Computed values

Formula & Space group & Functional & Result \\
\hline
U$_2$O$_2$Cl$_5$ & C2/m & r2SCAN & maximum on-site magnetic moment 1.64 μB; saturation magnetic polarisation J$_s$ 0.00 T; E(lowest non-FM order) − E(FM) -7 meV per magnetic atom \\
RaMnAs$_2$ & Pmm2 & r2SCAN & theoretical band-gap energy 0.0 eV \\
LaCoSn & Pnma & r2SCAN & magnetization M 0.0 Bohr magnetons per atom \\
RbNa3GeO3 & P21 & HSE06 & theoretical E$_g$ (direct) 2.82 eV \\
BaGaF5 & P212121 & r2SCAN & ρ 5.14 g/cm³; ΔE vs. competing phases -77 meV per atom; cohesive energy (E$_{coh}$) 4.85 eV atom⁻¹ \\
KLi6AsS2 & P3m1 & a learned potential, on a structure that the potential relaxed and DFT didn't & mean atomic volume of the structure optimised with a machine-learned potential and not with DFT 17.36 Å3/atom; MLIP formation energy (MLIP-relaxed structure, no DFT relaxation) -1.139 eV atom⁻¹; MLIP energy above competing phases (MLIP-relaxed structure, no DFT relaxation) 93 meV per atom \\
KLuS2 & R-3m & r2SCAN+rVV10 & formation energy -2.2 eV atom⁻¹ \\
BaYCuS$_3$ & Cmcm & HSE06 & theoretical E$_g$ (direct) 2.37 eV \\